SnMnNSb (No. 156)
functional: RPBE
mean Fermi speed: 4.246 10⁵ m/s
maximum local spin moment: 3.263 μB

4H-gold (No. 194)
functional: vdW-DF2
remark: doubtful
mean Fermi speed: 13.91 10⁵ m/s

selenium (No. 221), under biaxial strain of +3.6% in the (001) plane
functional: LDA
remark: doubtful
mean Fermi speed: 14.64 10⁵ m/s

InAu (No. 221)
functional: PBE
remark: doubtful
mean Fermi speed: 10.09 10⁵ m/s

TiNbSi2 (No. 65)
functional: PBE
remark: doubtful
mean Fermi speed: 4.080 10⁵ m/s

germanium antimonide (No. 225), under biaxial strain of +2% in the (001) plane
functional: RPBE+SOC
mean Fermi speed: 13.27 10⁵ m/s

titanium monosulfide (No. 187)
functional: PBEsol
mean Fermi speed: 2.178 10⁵ m/s

AgGaOS (P3m1), at 7.5 GPa
functional: r2SCAN
remark: doubtful
mean Fermi speed: 2.974 10⁵ m/s

InCuAg2 (No. 156), external pressure of 5 GPa
functional: LDA
remark: doubtful
mean Fermi speed: 9.021 10⁵ m/s

In2NSb (No. 115)
functional: r²SCAN+rVV10
mean Fermi speed: 5.207 10⁵ m/s

AlCuNiRu (No. 99)
functional: PBEsol
remark: doubtful
mean Fermi speed: 2.843 10⁵ m/s

TaNbAsP (Imm2)
functional: vdW-DF
mean Fermi speed: 3.302 10⁵ m/s